Calculated properties

With PET-OMAD-S (machine-learned potential), we obtain for a (11-20) slab of In2NP (P3m1) (3.8-Å-thick slab) a surface energy σ of 0.5 J/m2. Calculations on the (100) surface of Pb2CdAs2 (Cmc21) (6.7 Å film) with PBE yield a surface energy σ of 0.4 J/m2. With LDA, we obtain for the (110) surface of TiNbRu2 (Fm-3m) (4.4 Å film) (remark: doubtful: it includes the strain energy of another functional's geometry) a surface energy σ of 2.4 J/m2. Calculations on a (0001) slab of 4H-gold (12.0-Å-thick slab) with PBEsol yield a surface energy σ of 0.9 J/m2. Measurements on Au (Fm-3m) find a mean surface energy of 1.4 J/m² (solid-vapor). Calculations on a (0 1 0) slab of TaW (Cmmm) (4.6-Å-thick slab) with PBE yield a surface energy σ of 2.7 J/m2. With MACE-MPA-0 (machine-learned potential), we obtain for the (010) surface of Ta2NbN3 (Imm2) (4.5 Å film) a surface energy σ of 2.3 J/m2. Calculations on the (100) surface of Ga3As2Sb (I-4m2) (6.3 Å film) with PBE yield a surface energy σ of 0.5 J/m2. Calculations on the (010) surface of TaW6 (Fmmm) (6.7 Å film) with SevenNet-0 (machine-learned potential) yield a surface energy σ of 3.7 J/m2.